Computed values

When Zn3PdLa2Ge4 (P-4m2) is calculated with r²SCAN, the plasma frequency is 4.09 eV, the Fermi velocity vF (rms) is 6.23 ×10⁵ m/s, the interconnect figure of merit ρλ is 21.5 ×10⁻¹⁶ Ω m², the minimum plasma frequency is 2.10 eV, the largest principal value of ωp is 4.79 eV and the product of resistivity and electron mean free path along the most favourable axis is 16.6 ×10⁻¹⁶ Ω m².
When Dy3Rh3Ga8 (Immm) is calculated with r²SCAN, the plasma frequency is 3.11 eV, the Fermi velocity vF (rms) is 3.51 ×10⁵ m/s, the interconnect figure of merit ρλ is 20.2 ×10⁻¹⁶ Ω m², the minimum plasma frequency is 2.29 eV, the largest principal value of ωp is 3.58 eV and the product of resistivity and electron mean free path along the most favourable axis is 16.1 ×10⁻¹⁶ Ω m².
We ran r²SCAN on Y2Ga2Sn (Cmmm) and found that its plasma frequency is 3.43 eV, its Fermi velocity vF (rms) is 4.75 ×10⁵ m/s, its interconnect figure of merit ρλ is 21.9 ×10⁻¹⁶ Ω m², its minimum plasma frequency is 3.10 eV, its largest principal value of ωp is 3.60 eV and its product of resistivity and electron mean free path along the most favourable axis is 19.8 ×10⁻¹⁶ Ω m².
When Al3Au4Y (P4/mmm) is calculated with r²SCAN, the plasma frequency is 6.01 eV, the Fermi velocity vF (rms) is 7.71 ×10⁵ m/s, the interconnect figure of merit ρλ is 11.8 ×10⁻¹⁶ Ω m², the minimum plasma frequency is 4.94 eV, the largest principal value of ωp is 6.48 eV and the product of resistivity and electron mean free path along the most favourable axis is 10.7 ×10⁻¹⁶ Ω m².
When InAgBa4O (Cmcm) is calculated with r²SCAN, the plasma frequency is 2.13 eV, the Fermi velocity vF (rms) is 2.86 ×10⁵ m/s, the interconnect figure of merit ρλ is 35.2 ×10⁻¹⁶ Ω m², the minimum plasma frequency is 1.54 eV, the largest principal value of ωp is 2.68 eV and the product of resistivity and electron mean free path along the most favourable axis is 23.5 ×10⁻¹⁶ Ω m².
We ran r²SCAN on Ir4RhSc5 (P4/mmm) and found that its plasma frequency is 3.25 eV, its Fermi velocity vF (rms) is 5.81 ×10⁵ m/s, its interconnect figure of merit ρλ is 31.0 ×10⁻¹⁶ Ω m², its minimum plasma frequency is 3.05 eV, its largest principal value of ωp is 3.63 eV and its product of resistivity and electron mean free path along the most favourable axis is 24.7 ×10⁻¹⁶ Ω m².
When Fe7Ge3 (C2/m) is calculated with r²SCAN, the plasma frequency is 4.79 eV, the Fermi velocity vF (rms) is 4.66 ×10⁵ m/s, the interconnect figure of merit ρλ is 11.8 ×10⁻¹⁶ Ω m², the minimum plasma frequency is 4.33 eV, the largest principal value of ωp is 5.11 eV and the product of resistivity and electron mean free path along the most favourable axis is 10.9 ×10⁻¹⁶ Ω m².
We ran r²SCAN on ordered Hf0.5Ti0.5N (P63/mmc) and found that its plasma frequency is 0.86 eV, its Fermi velocity vF (rms) is 3.04 ×10⁵ m/s, its interconnect figure of merit ρλ is 229 ×10⁻¹⁶ Ω m², its minimum plasma frequency is 0.81 eV, its largest principal value of ωp is 0.94 eV and its product of resistivity and electron mean free path along the most favourable axis is 199 ×10⁻¹⁶ Ω m².